{"compound": "Cd2SSe", "space_group": "I41/amd", "system": "neutral Se vacancy, 32-atom cell", "method": "MS0", "computed energy separation between the highest filled and lowest empty states [eV]": 0.000}
{"compound": "monoclinic Co₂AgCu₂Al₅", "space_group": "Cm, No. 8", "system": "(010) face, 6.0 Å film", "method": "DFT (PBEsol)", "density of states N(E) averaged over approximately E_F ± 0.2 eV [states/eV per atom]": 0.563}
{"compound": "monoclinic Mg₂C₃ (magnesium sesquicarbide)", "space_group": "C2/m, No. 12", "system": "Si replacing C (5-fold site), 1 in 36", "method": "PET-OMAD-S+D3(BJ) (machine-learned potential)", "substitution energy [eV]": 2.23}
{"compound": "tetragonal NbWCr₂", "space_group": "P4/mmm, No. 123", "system": "Hf replacing W, 1 in 8", "method": "HSE06 hybrid DFT", "density of states N(E) averaged over approximately E_F ± 0.4 eV [states/eV per atom]": 0.589}
{"compound": "tetragonal NbRuPt₂", "space_group": "P4/mmm, No. 123", "method": "HSE06 hybrid DFT", "density of states N(E) averaged over approximately E_F ± 0.4 eV [states/eV per atom]": 0.455}
{"compound": "hexagonal LuRe₂", "space_group": "P6₃/mmc, No. 194", "system": "(101̄0) face, 9.2 Å film", "method": "HSE06 hybrid DFT", "density of states N(E) averaged over approximately E_F ± 0.2 eV [states/eV per atom]": 0.424}
{"compound": "TaNi7", "space_group": "P-6m2", "method": "DFT-LDA", "density of states N(E) averaged over approximately E_F ± 0.4 eV [states/eV per atom]": 1.429}
{"compound": "tetragonal Cs₂CaI₄", "space_group": "I4/mmm, No. 139", "system": "(100) face, 6.0 Å film", "method": "HSE06 hybrid DFT", "surface energy per unit area [J m⁻²]": 0.08}
{"compound": "cubic MoNi₅", "space_group": "F4̄3m, No. 216", "system": "W replacing Mo, 1 in 4", "method": "OFR2", "remark": "doubtful: it includes the strain energy of another functional's geometry", "substitution energy [eV]": -0.10}
{"compound": "SrRu2O6", "space_group": "P-31m", "system": "Al substituting for O, 16.7% Al", "method": "r2SCAN meta-GGA", "remark": "doubtful: two programs disagree under PBEsol", "reflectance (589 nm) [%]": 45.87, "real part of the complex refractive index at 589 nm": 1.866, "extinction coefficient κ (λ = 589 nm)": 2.361, "real part of the complex refractive index at 193 nm": 1.809, "extinction coefficient κ (λ = 193 nm)": 1.083}
{"compound": "monoclinic Mg₃Pd₄Sb", "space_group": "C2/m, No. 12", "method": "r2SCAN meta-GGA", "volume per atom [Å^3/atom]": 16.3}
{"compound": "orthorhombic Ta₂Si (ditantalum silicide)", "space_group": "Pnma, No. 62", "system": "Ti replacing Ta (10-fold site), 1 in 16", "method": "BLYP", "remark": "doubtful: it includes the strain energy of another functional's geometry", "substitution energy [eV]": -0.49}
{"compound": "trigonal K₃NaP₂O₆F₂", "space_group": "P3̄m1, No. 164", "system": "neutral Li interstitial, 28-atom cell, from the pure elements", "method": "vdW-DF-cx", "remark": "doubtful: it includes the strain energy of another functional's geometry", "formation energy E_f [eV]": 2.19}
{"compound": "Sr4CaBi2O2", "space_group": "P4/mmm", "method": "r2SCAN meta-GGA", "volume per atom [Å^3/atom]": 28.2}
{"compound": "orthorhombic RbLiBr₂", "space_group": "Immm, No. 71", "method": "vdW-DF3-opt2", "conduction-band effective mass [m_0]": 0.37}
{"compound": "4H hexagonal silver", "system": "substitutional Sn impurity (site 1 of 2), 1 in 36", "method": "r2SCAN meta-GGA", "unit cell dimension a [angstrom]": 2.913, "unit-cell edge length c [angstrom]": 9.501, "average distance from the impurity site to the 12 nearest atoms [angstrom]": 2.944, "change in cell volume per atom [%]": 0.739}